Relaxed structures from a DFT study of the gas-phase abstraction Nb((CH3)3CN)(N(CH3)2)3 + CH3 → Nb(CH3C(CH2)(CH3)N)(N(CH3)2)3 + CH4

They can include metastable forms and fragments. Learned potentials proposed many of the starting structures.

The reactants' complex (11 C, 30 H, 4 N and 1 Nb atoms, doublet), relaxed in ωB97X-D3(BJ):
46
pbc="F F F"
Nb 0.026 -0.231 0.693
C 0.533 -0.118 -3.289
H 1.023 0.129 -4.245
H -0.542 0.103 -3.381
H 0.651 -1.197 -3.106
C 1.147 0.689 -2.135
C 2.642 0.362 -1.998
H 2.781 -0.715 -1.817
H 3.073 0.91 -1.146
H 3.196 0.637 -2.911
C 0.956 2.193 -2.386
H -0.116 2.434 -2.465
H 1.453 2.503 -3.32
H 1.383 2.775 -1.554
N 0.47 0.338 -0.909
C -1.759 -2.299 -0.821
H -1.467 -3.346 -1.037
H -1.453 -1.674 -1.669
H -2.865 -2.274 -0.754
N -1.142 -1.822 0.399
C -1.509 -2.621 1.555
H -0.97 -2.282 2.455
H -2.595 -2.573 1.769
H -1.244 -3.687 1.408
C 2.524 -1.785 1.234
H 2.088 -2.257 0.338
H 3.493 -1.335 0.939
H 2.735 -2.593 1.962
N 1.611 -0.802 1.784
C 2.126 -0.152 2.971
H 1.407 0.592 3.347
H 2.316 -0.883 3.782
H 3.081 0.375 2.774
C -1.569 0.936 2.834
H -1.255 1.605 3.659
H -1.327 -0.095 3.149
H -2.669 1.004 2.739
N -0.894 1.27 1.592
C -1.197 2.609 1.129
H -2.283 2.741 0.957
H -0.881 3.368 1.871
H -0.673 2.806 0.185
C -3.074 1.091 -1.646
H -2.032 0.948 -1.352
H -3.7 0.226 -1.876
H -3.498 2.096 -1.709
